Computed values

Crystal, Symmetry, Case, Functional, Remark, Result
"gas-phase electron–WClBr₄ collision process yielding the WBr₄⁺ fragment ion, a neutral Cl atom and 2 free electrons", -, -, B2GP-PLYP-D3(BJ)//ωB97X-D3(BJ), not checked against measurements, thermochemical threshold E_th(0 K) 10.41 eV
zincblende InP, -, "Pᵢ center, charge +2, spin 1/2, about C3v symmetry, nucleus: P with 3 P at 2.34 Å and 3 In at 2.91 Å, part of the defect and with the most spin", HSE06, this charge is never the stable one, spin density integrated over the atom's Voronoi cell 0.492 electrons; site-projected net spin of s character (PAW sphere) 0.027 electrons; l = 1 component of the spin population in the atom's PAW sphere 0.265 electrons; d-orbital spin population in the atom's PAW sphere 0.007 electrons
N(Si)2 dangling-bond defect near the interfaces of Si₃N₄ with the polar faces of GaN, -, "1.8 Å into the amorphous Si3N4 from interface 2, the N face, (000-1), of GaN against Si3N4, total charge +1, reaction: among the atoms of N-H + H on an anion, a step that breaks N-H, N-Si and N-H and forms N-H, N-Si and N-H", HSE06, one path at one site in one model; not checked against measurements, reaction energy -0.93 eV
zinc-blende GaP, F-43m, "vacancy of P, charge -2, spin 1/2, about C2 symmetry, nucleus: P with 4 Ga at 2.35 to 2.56 Å, 2.56 Å from the atom with the most spin, mean of 2 alike", PBEsol on HSE06 geometries, this charge is never the stable one; the isotropic part lacks core polarization; in a test radical the isotropic part was over 25% off the all-electron value, "isotropic hfcc a(³¹P) 229 MHz; anisotropic part of the ³¹P hyperfine tensor, (A∥ − a_iso)/2 10.3 MHz"
free-standing (101) slab of tetragonal (P42/nmc) Hf₀.₅Zr₀.₅O₂ with 6 cation layers, -, "indexed on a 3.6 × 3.6 × 5.2 Å cell, Hf and Zr in alternate planes, bare, doped with 2 La for Hf and 1 O vacancy per 45 Å² cell, dopants in the second cation layer", PBEsol on r²SCAN+rVV10 geometries, not checked against measurements; the doped film is only metastable, "ΔE_sol(La) (hex. La₂O₃ in, monoclinic HfO₂ out) -0.491 eV per La; doping-induced shift of the dopant-side vacuum level relative to the far-side vacuum level -1.19 eV"
a-InGaZnO₄ (cooling rate 270 K/ps), -, "O atom (neighbours Ga at 1.85 Å (which has 4 O), Ga at 1.96 Å (4 O), Zn at 2.00 Å (4 O); 2.29 Å from the defect) at an O vacancy (charge +2; the missing O was bonded to 1 In, 1 Ga and 1 Zn; nearest metals In at 1.9 Å, Zn at 2.0 Å, Ga at 2.5 Å, Ga at 3.1 Å and Ga at 3.3 Å)", r²SCAN with half a core hole, such values missed their lab check; a learned potential made the glass, "chemical shift of the O K absorption edge onset vs. the same atom with the defect absent -0.34 eV; O K-edge XANES centroid shift (same atom, with defect minus without) -0.04 eV"
SiO₂-covered Si(110), -, Si atom (bonded to 3 O at 1.62 to 1.63 Å and 1 Si at 2.55 Å; 1.3 Å from the defect's centre; 5.3 Å into the amorphous SiO2 from the interface) at an O vacancy (charge 0; 5.5 Å into the amorphous SiO2 from the interface) in a stack, HSE06 ΔSCF, atoms' shifts narrowly missed their lab check; one small model of the interface; the frozen core made Si's shifts 12% too large in test molecules, Si 2p core-level shift (CLS) referenced to the same atom in the defect-free cell -0.56 eV
"aqueous conversion of [Zn(C2H4NO2)2(H2O)2] (octahedral, singlet, ligand bound by 2 amine N and 2 carboxyl O) to [Zn(C2H4NO2)2] (tetrahedral, singlet, ligand bound by 2 amine N and 2 carboxyl O)", -, "balanced by liquid water; ligand, in any protonation state: glycinate", r²SCAN-D4/SMD//B3LYP-D4 with no outer waters, not checked against measurements, change in standard Gibbs free energy at 25 °C 0.0 kJ mol⁻¹
"one tantalum atom on an unsupported 1T-HfSe₂ monolayer with two selenium vacancies, one on each side, at the closest possible distance", -, at the transition state for passing through, r²SCAN+rVV10, -, distance from the sheet's mid-plane 1.07 Å; Bader charge of Ta 0.12 e; shortest Ta–Hf interatomic distance 2.69 Å; shortest Ta–Se interatomic distance 2.71 Å; energy required to deform the sheet 1.12 eV
an isolated pair of neutral Ba and Bi atoms, -, "lowest electronic state found, head-on collision, by centre-of-mass energy", scalar-relativistic r²SCAN, "not checked against measurements; lacks spin-orbit coupling, which matters here", classical turning point at 1 eV 2.362 Å; classical turning point at 3 eV 2.232 Å; classical turning point at 10 eV 1.994 Å; classical turning point at 30 eV 1.704 Å; classical turning point at 100 eV 1.362 Å
[Zr(OH)₅(H₂O)]⁻ = [Zr(OH)₆]²⁻ + H⁺ (aqueous), -, -, PBE0-D3(BJ)/SMD//B3LYP-D4 with 12 explicit outer waters, the same calculation in ωB97M-V/SMD missed its lab check; the method's mean absolute error on like measurements is 2.2 log units, −log₁₀ K_a (T = 25 °C) 9.2
OH-terminated amorphous SiO₂ (4.1 OH nm⁻²), -, "reaction O-[C3H9Si]* + ZrCl4 → O-ZrCl3* + [C3H9Si]Cl at a full inhibitor layer of (dimethylamino)trimethylsilane (bound by SiMe3(NMe2) + H* → SiC3H9* + C2H7N; 2.8 per nm²), less one molecule per cell,, 1.45 nm² cell, gas at 10 Pa", transition-state theory on rev-vdW-DF2//r²SCAN+rVV10, not checked against measurements; one patch of a glass that a learned potential made; the slab has a lower form; with estimated vibrations, "log10 k_fwd (k_fwd in s⁻¹, adsorbed reactant) at 250 °C -3.3"
freestanding (011)-oriented monoclinic HfO₂ (P21/c) thin film with a thickness of 8 cation layers, -, with 3 NH3 taken up on each face per 37 Å² cell, one-shot HSE06 on r²SCAN+rVV10 orbitals and geometries, not checked against measurements; sensitive to the arrangement of H; the k-mesh can miss a band edge, "ionization energy of the surface with the higher vacuum level 4.99 eV; ionization energy of the surface with the lower vacuum level 4.88 eV; electron affinity (E_vac − E_C), higher-E_vac face 0.85 eV; lower-vacuum-level-side electron affinity 0.74 eV; computed energy gap (counting any surface states) 4.14 eV"
N on O's site in amorphous In-Ga oxide (In:Ga = 1:1), -, "Fermi level at the conduction band minimum, against ½N2 and ½O2", HSE06, "a learned potential made the glass; not checked against measurements, and a related check on crystals missed; a single hole may be bound too weakly", formation energy spread (1σ) over sites at charge 0 0.17 eV
clean Cu(100), -, "ordered monolayer of the phosphonic acid C4H11O3P (R-PO(OH)2 → RPO3* + H2, R = butyl)", BEEF-vdW on rev-vdW-DF2 geometries, this kind of calculation missed its lab check, "optimal packing density among 3.94, 4.51 and 5.26 (lowest energy per molecule) 3.94 molecules/nm²"
gas-phase negative ion formation via e⁻ + MoOF₄ → MoOF₃ + F⁻, -, -, CCSD(T)//ωB97X-D3(BJ), not checked against measurements; some of this molecule's thresholds have a large triples correction, thermochemical threshold E_th(0 K) 1.06 eV